formula	space group	method	result
Zn2SnS4	I-42m	r²SCAN	formation enthalpy -0.73 eV atom⁻¹
Fe3Ir5	Cmmm, orthorhombic	r²SCAN	V/N 13.6 A^3/atom